Calculated properties

Calculations on monoclinic MnY4N5 in C2/m, no. 12 with r²SCAN+U yield a density of 5.88 g/cm³ and an energy above competing phases of 13 meV/atom. Calculations on hexagonal PtSnO6C in P63mc, no. 186 with r²SCAN+rVV10 yield a density of 5.83 g/cm³, an energy above competing phases of 152 meV/atom and a cohesive energy of 5.01 eV/atom. Calculations on MgHfO3 in R-3 with HSE06 yield a computed least direct gap of 6.78 eV. With HSE06, we obtain for orthorhombic MoMgO3 in Pnma, no. 62 a mean altermagnetic splitting in HSE06 of 0.009 eV.